{"compound": "freestanding (10-10)-oriented film of wurtzite AlN (P63mc, 6 cation layers thick)", "system": "under -2% biaxial strain, clean surfaces", "method": "r²SCAN+rVV10", "remark": "not checked against measurements", "σ_xx of the identically strained bulk (x ∥ 3.04 Å in-plane lattice vector, tensile > 0) [GPa]": -9.23, "tension-positive in-plane stress of the strain-matched bulk at right angles to the 3.04 Å cell edge [GPa]": -8.61, "magnitude of the in-plane shear stress along the 3.04 Å cell edge in the bulk crystal at the same strain [GPa]": 0.00, "tensile (+) or compressive (−) surface stress along the cell's 3.04 Å axis [N/m]": -3.01, "τ_⊥ (surface stress normal to the 3.04 Å cell edge, tension positive) [N/m]": -0.42, "abs. shear surface stress (along the 3.04 Å cell axis) [N/m]": 0.00}